Q: What does r²SCAN give for neutral antisite yttrium on the aluminum sublattice (YAl) in cubic Laves phase yttrium dialuminide (supercell size: 24 atoms, chemical potential limit: Al-rich)?
A: The formation energy E_f is 3.88 eV.

Task: estimate the GGA-PBEsol result for a neutral barium interstitial (Ba_i) in Ba2ZrHfO6 [P4/mmm, tetragonal] (30-atom simulation cell, with respect to the elemental phases) (remark: doubtful).
Answer: formation energy E_f 10.59 eV